First-principles data

formula & space group & system & functional & remark & NQCC of ¹¹⁵In [MHz] & atomic spin population (Voronoi partitioning) [electrons] \\
\hline
IGZO (InGaZnO$_4$) & P2/m, No. 10 & Cr-on-Ga substitution, Ga and Zn ordered in rows, charge +2, spin 1/2, about Cs symmetry, nucleus: In with 6 O at 2.14 to 2.40 Å, 3.61 Å from the atom with the most spin & DD-PBE0 on HSE06 geometries & - & 253 & 0.000 \\
bixbyite indium(III) oxide & - & defect pair of an O vacancy defect and a C-on-O substitution, charge +1, spin 1/2, about C1 symmetry, nucleus: In with 5 O at 2.18 to 2.26 Å and 1 C at 2.21 Å, 2.21 Å from the atom with the most spin & PBEsol on HSE06 geometries & this charge is never the stable one & -190 & 0.008 \\